Computed values

Within r2SCAN, BaCuZn2 in R3m is found to have a Ba 5p orbital occupancy per atom of 6.0, an occupied Ba 5p band center relative to the Fermi level of -14.24 eV, a Cu 3d orbital occupancy per atom of 9.8, an occupied Cu 3d band center relative to the Fermi level of -3.04 eV, a Zn 3d orbital occupancy per atom of 10 and an occupied Zn 3d band center relative to the Fermi level of -7.40 eV.
Sr3SeF3 in R-3 was studied in r2SCAN, where its CBM effective mass equals 1.80 m_0.
FrLuF4 in C2/c was studied in HSE06, where its computed direct gap E_g^dir equals 7.63 eV, its computed energy gap including spin-orbit interaction equals 7.33 eV and its computed smallest direct gap including spin–orbit coupling (SOC) equals 7.39 eV.
As2TeSe2 in C2/m was studied in r2SCAN+rVV10, where its computed energy gap equals 0.7 eV. As measured, As2TeSe2 (amorphous) has an optical gap of 1.01 eV (optical absorption edge).
Within r2SCAN, Y2Sc2Sn2C in I4/mmm is found to have an Y 4d orbital occupancy per atom of 1.9, an occupied Y 4d band center relative to the Fermi level of -2.48 eV, a Sc 3d orbital occupancy per atom of 1.8, an occupied Sc 3d band center relative to the Fermi level of -2.43 eV, a Sn 5s orbital occupancy per atom of 1.4 and an occupied Sn 5s band center relative to the Fermi level of -7.64 eV.
Hf8C5N3 in R-3m was studied in r2SCAN, where its reflection dip wavelength λ_dip equals 550 nm and its reflectance at the local minimum of the reflection spectrum equals 21 %.
Within r2SCAN, VAlB4 in Immm is found to have a bulk resistivity times mean free path along the axis where the product is largest of 19.0 ×10⁻¹⁶ Ω m².
Sr2MgPt4Ge3 in P-4m2 was studied in r2SCAN, where its Pt 5d orbital occupancy per atom equals 9.2, its occupied Pt 5d band center relative to the Fermi level equals -3.60 eV, its Ge 4s orbital occupancy per atom equals 1.6, its occupied Ge 4s band center relative to the Fermi level equals -9.06 eV, its Ge 4p orbital occupancy per atom equals 3.1 and its occupied Ge 4p band center relative to the Fermi level equals -3.65 eV.
Cs2NiICl6 in I4/mmm was studied in HSE06, where its computed energy gap equals 0.1 eV.
Within r2SCAN, Ta5VFe4 in P4/mmm is found to have a Ta 5d contribution to N(E_F) in states per eV per Ta atom of 0.54, a V 3d contribution to N(E_F) in states per eV per V atom of 1.25 and a Fe 3d contribution to N(E_F) in states per eV per Fe atom of 0.54.
Within r2SCAN+rVV10, Mg2HgSe3 in Cc is found to have a second-order elastic constant C46 of -6.8 GPa.
La2C2O in C2/c was studied in r2SCAN, where its CIELAB lightness L* equals 66, its CIELAB red-green coordinate a* equals 4, its b* equals 22 and its CIELAB chroma C* equals 22.